formula & symmetry & case & theory & remark & smallest-magnitude principal component of the indium-115 hyperfine interaction [MHz] & intermediate-magnitude principal value of the ¹¹⁵In hyperfine tensor [MHz] & largest-magnitude principal value of the ¹¹⁵In hyperfine tensor [MHz] \\
\hline
bixbyite In$_2$O$_3$ & Ia$\bar{3}$ & substitutional molybdenum impurity at the indium site complexed with a substitutional magnesium impurity at the indium site, charge +1, spin 1/2, on the In site with 6 O at a mean 2.18 Å and the In site with 6 O at a mean 2.19 Å, about C1 symmetry, nucleus: In with 6 O at 2.12 to 2.29 Å, 3.34 Å from the atom with the most spin & HSE06 hybrid DFT & the isotropic part lacks core polarization & 230 & 231 & 247 \\